Compound	Symmetry	Case	Functional	Remark	Result
Ga interstitial near the amorphous HfO₂/amorphous In₃GaZn₂O₈ interface	-	0.0 Å into the amorphous In3GaZn2O8 from interface 2, bonded to 4 O at charge +3, bonded to 1 Ga + 3 O at charge +1	TASK	one site in one model; includes a wider rearrangement of the stack; not converged with the cell's size; the same calculation in HSE06 missed its lab check	effective correlation energy U (charge +2) -1.84 eV
Ta₄N₅	I4/m	Cd-for-N substitution (Cd_N), energetically preferred site among the inequivalent ones	PBEsol on r2SCAN geometries	not checked against measurements	solution energy (against bulk Cd and N2) 5.49 eV
Ti3SiC2	P63/mmc	Rh on Si's site	optB86b-vdW on r2SCAN geometries	not checked against measurements	solution energy (against bulk Rh and bulk Si) 0.57 eV
low quartz (silicon(IV) oxide)	-	P-O pair (P_Si–Oᵢ), spin-polarized, total moment 1 μB at charge state 0 and 0 μB at charge state -1, not the lowest-energy structure but a metastable one at charge state -1	HSE	such values missed their lab check	relaxation energy (charge 0, from the geometry of charge -1) 1.59 eV; Huang Rhys factor (charge 0, from the geometry of charge -1) 40; effective phonon energy (charge 0, along the 0/-1 configuration coordinate) 34 meV; relaxation energy (charge -1, from the geometry of charge 0) 1.70 eV; Huang Rhys factor (charge -1, from the geometry of charge 0) 41; effective phonon energy (charge -1, along the 0/-1 configuration coordinate) 36 meV
zinc blende gallium monoarsenide	-	As-vacancy pair (As_Ga–V_Ga), total magnetic moment 2 μB for q = +1 and 1 μB for q = 0	DD-r2SCAN	the same atoms are lower as another defect; the spin is unsure; such values missed their lab check	effective phonon energy (charge +1, along the +1/0 configuration coordinate) 10 meV; relaxation energy (charge 0, from the geometry of charge +1) 0.15 eV; Huang Rhys factor (charge 0, from the geometry of charge +1) 11; effective phonon energy (charge 0, along the +1/0 configuration coordinate) 12 meV
amorphous In-Ga-Zn-O (In:Ga:Zn = 2:1:3)	-	O atom (neighbours Ga at 1.90 Å (which has 5 O), Zn at 1.99 Å (4 O), Zn at 2.03 Å (4 O), In at 2.61 Å (6 O)), defect-free quenched configuration #1, spectral broadening 1 eV, measured ZnO peak used as the energy calibration standard	r2SCAN with half a core hole	not checked against measurements; a learned potential made the glass	peak cross-section of the O K-edge absorption (1st of 3 peaks) 1.25 Mb; peak cross-section of the O K-edge absorption (2nd of 3 peaks) 1.01 Mb; peak cross-section of the O K-edge absorption (3rd of 3 peaks) 0.46 Mb
Nb₂O₅ (amorphous)	-	reaction Nb-O + H2S → Nb-SH + H-O of one molecule with one Nb-O bond, one site picked for a low-lying product, d(Nb–O) = 1.83 Å, ∠Nb–O–Nb = 109°, attacked Nb bound to 5 O, leaving O to 2 Nb	r2SCAN+rVV10	a learned potential made the glass; the attacked bond doesn't fully break	zero-point correction to the transition-state energy (relative to the free gas and the empty glass) 0.02 eV
individual Mn atom on the (100) surface of Fe	-	-	transition-state theory on r2SCAN+rVV10 with RPBE's prefactor	this method missed its lab check on barriers; functionals disagree on its spin; the prefactor is assumed, and may be tenfold off	rate per path of exchange with a surface atom (25 °C) 0.012 s⁻¹; rate per path of exchange with a surface atom (100 °C) 8.9 s⁻¹; rate per path of exchange with a surface atom (250 °C) 16000 s⁻¹; rate per path of exchange with a surface atom (400 °C) 1e+06 s⁻¹
bare WC(0001), ending in W	-	ordered monolayer of the carboxylic acid C9H18O2 (R-COOH → RCOO* + ½ H2, R = octyl), packing density 3.9 molecules/nm², 2 per supercell	rev-vdW-DF2	a carboxylate has bent over, and binds through its carbon too	number of gauche bonds in the tails 0 per cell; mean number of bonds to the surface 3.5 per molecule; mean bond length from the molecule's O to the surface's W 2.06 Å; mean bond length from the molecule's C to the surface's W 2.50 Å
RuCp2 adsorbed on bare monoclinic WO3(001)	-	molecularly adsorbed at 0.92 per nm²	r2SCAN+rVV10	not checked against measurements; the gap nearly closes, so it's sensitive to the cell and method	adsorption energy (negative if bound) -1.01 eV
β-Si₃N₄ (10-10) surface without adsorbates	-	C atom (bonded to 3 H and N; one of 8 alike) of intact adsorbed Hf(NMe2)4, adsorption density 0.76 nm⁻²	r2SCAN ΔSCF on r2SCAN+rVV10 geometries	its lab check passed, but had no case like this; at best metastable, as a reacted form is lower; a bond of the surface opens	core-level C 1s binding energy (from the vacuum level of the adsorbate-free surface, calibrated to one measured line) 292.60 eV
amorphous In-Zn-O with In:Zn = 2:1	-	O atom (bonded to 3 In; 2.53 Å from the defect) at an O vacancy (charge 0; the missing O was bonded to 4 In; nearest metals In at 2.0 Å, In at 2.0 Å, In at 2.5 Å, In at 2.6 Å and In at 3.3 Å)	r²SCAN	not checked against measurements; a learned potential made the glass; it may ionize in a larger cell; includes a lasting rearrangement of the glass; with the core hole its sign may differ	initial-state O 1s binding-energy shift (relative to its element's mean in the defect-free film) -0.07 eV; initial-state O 1s binding-energy shift (relative to the same atom without the defect) 0.55 eV
hydroxylated α-Al₂O₃(0001) surface with 5.1 nm⁻² terminal and 5.1 nm⁻² bridging OH	-	reaction O-H* + SiH2Cl2 → O-SiH2Cl* + HCl (first ligand exchange), 1.37 nm² supercell	r2SCAN+rVV10	not checked against measurements	adsorption energy before reaction (negative if bound) -0.57 eV; reaction energy (from the separated reactants to the separated products) -0.59 eV; reaction energy (from the separated reactants to the adsorbed products, before desorption) -0.77 eV; desorption energy of the gaseous product 0.17 eV
amorphous In-Ga-O with In:Ga = 1:5	-	Ga atom (bonded to 5 O; 3.95 Å from the defect) at an O vacancy with one H 2.2 Å away (charge -1; as H on metal; the missing O was bonded to 3 Ga; the metals nearest to the vacant site are Ga at 1.5 Å, Ga at 1.6 Å, Ga at 2.2 Å, In at 3.2 Å and Ga at 3.4 Å)	LAK on r2SCAN geometries	such values missed their lab check; a learned potential made the glass; metals trap two of the electrons, and in HSE06 such forms are almost never as stable as charge +1	quadrupole coupling C_Q of ⁷¹Ga -20.5 MHz
rutile germanium oxide	-	Hg-for-Ge substitution (Hg_Ge), charge +1, spin 1/2, about D2h symmetry, nucleus: Ge with 6 O at 1.86 to 1.94 Å, 3.49 Å from the atom with the most spin, mean of 4 alike	PBEsol on HSE06 geometries	-	quadrupole coupling eQVzz/h of ⁷³Ge 16.5 MHz; net spin on the atom (in its Voronoi cell) 0.000 electrons
the gas-phase dissociative ionization e⁻ + MnCp(C2H4)(CO)2 → Mn(C2H4)(CO)2 + Cp⁺ + 2 e⁻	-	-	r2SCAN-D4//ωB97X-D3(BJ)	not checked against measurements; the double hybrid and the other functionals disagree	thermochemical threshold energy at 0 K 11.95 eV
the reaction Al(C2H5)2(Cp)* → Al(C2H5)(Cp)* + C2H5* on Al-terminated Ni2Al3(10-11)	-	-	harmonic transition-state theory on RPBE//rev-vdW-DF2	no saddle was found on the path	log10 of the reaction probability per collision from the gas (300 °C) -4.9
zinc blende indium monophosphide	-	O-P pair (O_P–P_In), charge +3, C3v symmetry, further mode above the host's phonon bands: the 2nd highest of 3, largest on a P with 4 In as neighbours	r²SCAN	-	harmonic wavenumber 356 cm-1
amorphous Ga-Zn-O with Ga:Zn = 1:2	-	O atom (bonded to 2 Ga and 1 Zn; to 2 Ga and 2 Zn without the defect; 3.46 Å from the defect) at an O vacancy with one H 3.9 Å away (charge -1; as H on metal; the missing O was bonded to 1 Ga and 3 Zn; the metals nearest to the vacant site are Zn at 1.5 Å, Zn at 1.6 Å, Zn at 1.8 Å, Zn at 2.0 Å and Zn at 3.3 Å)	r²SCAN	such values missed their lab check; a learned potential made the glass; metals trap two of the electrons, and in HSE06 such forms are almost never as stable as charge +1	quadrupole coupling C_Q of ¹⁷O 4.71 MHz; field-gradient asymmetry η 0.11
4H-carborundum	-	Ag-for-Si substitution (Ag_Si), 4H polytype, charge -1, spin 1, on the hexagonal site of Si, about C3v symmetry, nucleus: Si with 4 C at 1.81 to 1.90 Å, 3.31 Å from the atom with the most spin, mean of 3 alike	DD-PBE0 on HSE06 geometries	the isotropic part lacks core polarization	isotropic ²⁹Si hyperfine coupling a -4.37 MHz; axial ²⁹Si hyperfine coupling b (A∥ = a + 2b) -0.49 MHz
ZnTe (F-43m) with Br on 6.25% of the Te sites (1.1×10²¹ cm⁻³)	-	periodic array of neutral dopants, at the undoped r2SCAN+rVV10 lattice, no spin-orbit coupling	r²SCAN	not checked against measurements; the band is ill-defined at some k-points	spectral weight kept by the unfolded band (at the Fermi surface) 62 %; share of the band on Br (at the Fermi surface) 5.3 %; share of the band on the replaced atom before doping (at the Fermi surface) 2.9 %
O migration (outward) at NbSi₂(10-12) (Si termination)	-	9.8 oxygen adatoms per square nanometer (10 per cell), all left on the surface but the most weakly bound, which reaches its best buried site no deeper than 2.15 Å from its best site 2.15 to 4.3 Å down	RPBE on rescaled rev-vdW-DF2 geometries	not checked against measurements; the layer reconstructs the surface, and other reconstructions may be lower; not the effective barrier, as the route passes a lower minimum that would trap the atom	energy of the saddle point relative to the starting site (without zero-point energy) 0.76 eV
interstitial In in amorphous La₂Si₂O₇	-	charge state +3, EF at midgap, averaged over the lowest-energy site of each cell	PBEsol on r2SCAN geometries	not checked against measurements; a learned potential made the glass	solution energy (against bulk In) 1.22 eV; solution energy (against a free In atom) -1.51 eV
gas-phase ligand exchange MoO2(acac)2 + SiH(CH3)3 → MoH(O)2(acac) + Si(CH3)3(OC(CH3)(CHC(CH3)(O)))	-	acac: acetylacetonate	PW6B95-D3(BJ)//ωB97X-D3(BJ)	not checked against measurements	reaction enthalpy at 298 K 63.8 kJ/mol
As₂Se₃ (amorphous)	-	one N2 molecule, bottleneck geometry for a single cell: centre to nearest atom of the empty glass 2.36 Å, shortest guest–glass separation N···Se 2.76 Å	PBE0-D3(BJ) on r2SCAN+rVV10 geometries	not checked against measurements; a learned potential made the glass; one of the path's saddles is unconfirmed, so the barrier may be too low; a lower path may be missing	barrier to permeation (highest point of the easiest path through the glass, relative to the free gas) 0.96 eV; barrier to diffusion (highest point of the easiest path through the glass, relative to the lowest site) 1.15 eV
cubic zinc telluride	-	C-for-Zn substitution (C_Zn), charge state 0, 1×10²⁰ defects per cm³	PBEsol (partly with r2SCAN force constants) + T-matrix and Boltzmann transport	the same calculation in r2SCAN missed its lab check; from a small supercell, whose images affect the defect strongly	mean phonon-defect scattering rate from the force-constant change alone (0.5 THz) 0.32 ns⁻¹; mean phonon-defect scattering rate from the force-constant change alone (1 THz) 12 ns⁻¹; mean phonon-defect scattering rate from the force-constant change alone (1.5 THz) 35 ns⁻¹; mean phonon-defect scattering rate from the force-constant change alone (2 THz) 24 ns⁻¹
an O vacancy near the interface of amorphous HfO2 on amorphous In2O3	-	0.6 Å into the amorphous In2O3 from interface 1, at a site bonded to 1 Hf + 2 In	HSE	one site in one model; a metastable level; the glass itself may hold the carrier; this method missed its lab check; includes rebonding	vertical level above valence band of amorphous In2O3 (charge +1 to 0) 2.77 eV; relaxation energy after the vertical transition (charge +1 to 0) 0.87 eV; vertical level above valence band of amorphous In2O3 (charge 0 to +1) 0.79 eV; relaxation energy after the vertical transition (charge 0 to +1) 1.11 eV; mass-weighted displacement ΔQ between the charge states (+1/0) 5.2 amu^½ Å
reaction Co(CH2CHCH2)(CO)3(g) + 2 SiH3N(CH3)2(g) → CoSi2(s) + 5/2 C2H2(g) + 2 HCN(g) + 3 CO(g) + 8 H2(g)	-	-	ωB97M(2) with measured sublimation enthalpies and rev-vdW-DF2's formation energy of the solid	the same calculation in ωB97M-V missed its lab check	reaction enthalpy at 298 K 11.43 eV
CH₃CHOH on Pt(111)	-	-	r2SCAN+rVV10//rev-vdW-DF2	the same calculation in rev-vdW-DF2 missed its lab check	formation energy (against CH4(g), H2O(g) and H2(g)) 1.17 eV
boron replacing a dangling-bond carbon atom back-bonded to three silicon atoms close to the interface of SiO₂ with the polar surfaces of 4H-SiC	-	at a depth of 1.0 Å in 4H-SiC, measured from interface 2 between its C face (000-1) and SiO₂	HSE	one site in one model	net spin moment (charge state -1) 1 μB; length of the B atom's shortest bond, to Si (charge state -1) 1.897 Å; intrinsic atomic orbital (IAO) charge of the B atom (charge state -1) -0.94 e; largest Hirshfeld spin of one atom, on B (charge state -1) 0.49 μB
gaseous P(NH2)3	-	name: triaminophosphine	binary-encounter-Bethe (BEB) theory on G0W0 levels//ωB97X-D3(BJ)	not checked against measurements	electron-impact ionization rate coefficient (Maxwellian electrons, kT = 2 eV) 5.4e-16 m³/s; electron-impact ionization rate coefficient (Maxwellian electrons, kT = 3 eV) 3.5e-15 m³/s; electron-impact ionization rate coefficient (Maxwellian electrons, kT = 5 eV) 1.9e-14 m³/s; electron-impact ionization rate coefficient (Maxwellian electrons, kT = 10 eV) 9.1e-14 m³/s
an Al vacancy near the interface of pseudomorphic Al0.5Ga0.5N on GaN(0001)	-	3.5 Å into the Al0.5Ga0.5N from interface 2, the N face, (000-1), of GaN against Al0.5Ga0.5N, at a site bonded to 4 N	HSE	one site in one model; this method missed its lab check	vertical level above valence band of GaN (charge -1 to -2) 2.29 eV; relaxation energy after the vertical transition (charge -1 to -2) 0.59 eV; vertical level above valence band of GaN (charge -2 to -1) 1.14 eV; relaxation energy after the vertical transition (charge -2 to -1) 0.56 eV; mass-weighted displacement ΔQ between the charge states (-1/-2) 1.6 amu^½ Å